Computed values

## Li$_{2}$SrSnTe$_{3}$Se in Cm
LDA results
mixing energy relative to Li$_{2}$SrSnSe$_{4}$ and Li$_{2}$SrSnTe$_{4}$ in the I$\bar{4}$2m structure: 7.646 meV atom⁻¹